{"compound": "monoclinic Al1 Cu1 Zn2 Zr2", "space_group": "#12", "method": "DFT-r2SCAN", "total magnetic moment per atom [μ_B/atom]": 0.36}
{"compound": "TlGa3As4", "space_group": "I-42m", "method": "r²SCAN+rVV10", "mass per unit volume [g/cm^3]": 6.13, "formation energy ΔEcp relative to the most competing phases [meV/atom]": 44, "energy of cohesion [eV per atom]": 3.25}